Calculated properties

Compound & Symmetry & Case & Theory & Remark & Result \\
\hline
rutile (TiO$_{2}$) & - & Co substituting for Ti, charge 0, spin 1/2, about C1 symmetry, nucleus: Co with 6 O at 1.85 to 1.91 Å, part of the defect and with the most spin & DD-PBE0 on HSE06 geometries & not checked against measurements; a lower, rearranged state exists & ⁵⁹Co nuclear quadrupole coupling constant -123 MHz \\
monoclinic ZrO$_{2}$ & P2$_{1}$/c & Co substituting for Zr, charge +2, spin 5/2, about C1 symmetry, nucleus: Co with 6 O at 1.73 to 2.18 Å, part of the defect and with the most spin & PBEsol on HSE06 geometries & not checked against measurements; a lower, rearranged state exists; the ground state is unsure; another electronic state than HSE06's & ⁵⁹Co nuclear quadrupole coupling constant 63.1 MHz \\
hexagonal La$_{2}$O$_{3}$ & - & Co substituting for La, charge 0, spin 2, about Cs symmetry, nucleus: Co with 4 O at 1.83 to 1.95 Å, part of the defect and with the most spin & r2SCAN on HSE06 geometries & not checked against measurements & ⁵⁹Co nuclear quadrupole coupling constant 115 MHz \\
HfSiO$_{4}$ & I4$_{1}$/amd & Co substituting for Hf, charge +1, spin 3, about C1 symmetry, nucleus: Co with 5 O at 1.93 to 2.13 Å, part of the defect and with the most spin & HSE06 & not checked against measurements; a lower, rearranged state exists; the ground state is unsure & ⁵⁹Co nuclear quadrupole coupling constant 201 MHz; EFG asymmetry (V$_{xx}$ − V$_{yy}$)/V$_{zz}$ 0.55 \\